According to HISS, interstitial N in monoclinic HfO2 (P21/c) (net spin 0 μB at charge +1 and 1 μB at charge 0, in a metastable form at charge +1) (remark: a lower electronic state was found; such values missed their lab check) has an E_opt (vertical), electron photoionization to the conduction band from charge 0 of 6.06 eV.
At the PBE0-D3(BJ)//ωB97X-D3(BJ) level, the gas-phase dissociative ionization e⁻ + IBr → I⁺ + Br + 2 e⁻ (remark: not checked against measurements) shows an E_th (thermochemical, 0 K) of 12.16 eV.
At the GGA-PBEsol level, Al2O3 (R-3c) (corundum-type structure, in shear on (01-12) along [0-111], other stresses relaxed) shows a true shear stress at a shear strain of 1.4% of 2.46 GPa, a true shear stress at a shear strain of 3.5% of 6.19 GPa, a true shear stress at a shear strain of 7% of 12.4 GPa, a true shear stress at a shear strain of 10.5% of 18.4 GPa, a true shear stress at a shear strain of 14% of 23.9 GPa and a true shear stress at a shear strain of 17.5% of 28.5 GPa.
According to ωB97M-V//ωB97X-D3(BJ), gaseous SiMe(tBu) (name: (tert-butyl)(methyl)silicon) (remark: not checked against measurements) has an ionization energy (adiabatic) of 7.41 eV.
According to transition-state theory on r2SCAN+rVV10, SiCl4 adsorbed on a-Si₃N₄ with 4.3 NH₂/nm² and 4.3 NH/nm² (1.16 nm² cell) (remark: not checked against measurements; includes a surface proton's move; one patch of a glass that a learned potential made; the slab has a lower form) has an Arrhenius E_des for intact molecular desorption at 250 °C of 0.92 eV, a log10 of the pre-exponential for desorption of the adsorbed molecule without reaction, in s⁻¹, at 250 °C of 16.9, a decadic logarithm of the molecular desorption rate constant in s⁻¹ at 150 °C of 5.9, a decadic logarithm of the molecular desorption rate constant in s⁻¹ at 250 °C of 8.0, a decadic logarithm of the molecular desorption rate constant in s⁻¹ at 350 °C of 9.4 and a decadic logarithm of the molecular desorption rate constant in s⁻¹ at 450 °C of 10.4.
At the LAK on r2SCAN geometries level, InAs (F-43m) with Zn on 6.25% of the In sites (1.1×10²¹ cm⁻³) (periodic array of neutral dopants, at the undoped r2SCAN+rVV10 lattice, no spin-orbit coupling) (remark: not checked against measurements) shows a Fermi level position below the VBM in a rigid-band model of the undoped host with the same number of holes of 0.273 eV and an electronic density of states at E_F from the undoped band structure, held rigid with the same number of valence band holes of 6.5e+21 per eV per cm³.
At the r2SCAN-D4/SMD//B3LYP-D4 level, HF attack on a GeH₂(OH)-SnH₃ cluster representing GeSn with Ge–Sn bond rupture in aqueous medium (3 further explicit waters, etchant at 1 mol/L, associative path) (remark: this method missed its lab check) shows a ΔG of the product complex vs. separated reactants (25 °C) of 16.9 kJ mol⁻¹.
At the r2SCAN meta-GGA level, a Zn atom (bonded to 4 O; 3.67 Å from the defect) at interstitial H (charge +1; as a hydroxyl; nearest metals In at 2.6 Å, In at 2.8 Å, Ga at 2.8 Å, In at 2.9 Å and Ga at 3.1 Å) in amorphous In-Ga-Zn oxide (In:Ga:Zn = 2:1:1) (remark: not checked against measurements; a learned potential made the glass; without the cell's charged background, about 0.2 eV higher per unit of positive charge; with the core hole its sign may differ) shows an initial-state zinc 1s core-electron binding energy minus its mean value in the film without defects of 0.27 eV and a Zn 1s binding energy shift in the initial-state approximation, relative to the same atom without the defect of 0.03 eV.
At the r2SCAN+rVV10//rev-vdW-DF2 level, the reaction Al(CH3CH(CH2)CH3)2(acac)* → Al(CH3CH(CH2)CH3)(acac)* + CH3CH(CH2)CH3* on Al/Sc-terminated Al3Sc(111) (acac: acetylacetonate) (remark: this method puts whole depositions too far uphill) shows a reaction energy relative to isolated adsorbed species, without coadsorbate interactions of -0.29 eV.
According to HSE06 (partly with r2SCAN force constants) + T-matrix and Boltzmann transport, interstitial Au in diamond-cubic Ge (Fd-3m) (charge +1, no free-carrier scattering, 1e20 defects/cm³) (remark: the same calculation in r2SCAN missed its lab check on dopants that give free carriers; rough, as an atom is too loosely held to be harmonic) has a lattice thermal conductivity at 300 K with defect scattering from force-constant changes only (defect mass neglected) of 38.3 W/(m K).
At the r2SCAN meta-GGA level, a vacancy of Ga in InGaZnO4 (P2/m) (with its cations ordered, net spin 1 μB at charge -2 and 0 μB at charge -3) (remark: one charge is never the lowest (negative U); the same atoms are lower as another defect; less sure for a partly filled level; this method missed its lab check) shows a (2−/3−) thermodynamic transition level above the valence band edge of 0.98 eV and a (2−/3−) thermodynamic transition level below the conduction band edge of 0.81 eV.
According to rev-vdW-DF2//r2SCAN+rVV10, the reaction Ru(EtCp)2 → C14H17Ru* + H* (by C-H scission; Ru(EtCp)2 = bis(ethylcyclopentadienyl)ruthenium) at a full inhibitor layer of N,N-dimethylaniline (bound by PhNMe2 → C8H10N* + ½ H2; 1.9 per nm²), less one molecule per cell, on clean Ru(0001) surface (1.57 nm² cell) (remark: not checked against measurements; from a constrained structure, not a true saddle) has an apparent barrier (transition state vs. separated reactants) of -0.86 eV and a ΔE_TS, inhibited minus uninhibited surface, each at its best site of 0.97 eV.